fluorinated bixbyite Y2O3(111), with 3.1 F per nm², reaction Y* + 3 F* + 3 HCOOH(g) → Y vacancy + Y(HCOO)3(g) + 3 HF(g) at a top Y atom (originally bonded to 3 O and 3 F), 1.94 nm² cell | r²SCAN+rVV10 (remark: this method missed its lab check on which materials etch) | overall ΔE per removed atom: 8.11 eV